crystal & symmetry & case & method & remark & result \\
\hline
Hg3TeI4 & I-4m2 & - & r²SCAN+rVV10 & - & magnetic moment per atom 0.00 μB per atom \\
CrGeSbO6 & P-421m & - & HSE06 hybrid DFT & - & maximum atomic magnetic moment μ$_{max}$ 2.41 μ_B; magnetic polarization J 0.00 T; FM stabilisation energy against the most favourable competing order -8 meV per magnetic atom \\
tetragonal YC2 & I4/mmm & (110) surface & r2SCAN meta-GGA & - & work function Φ 2.40 eV \\
BiGaSe & Pnma & - & r²SCAN+rVV10 & with spin-orbit coupling & energy above the convex hull of competing phases 59 meV atom⁻¹ \\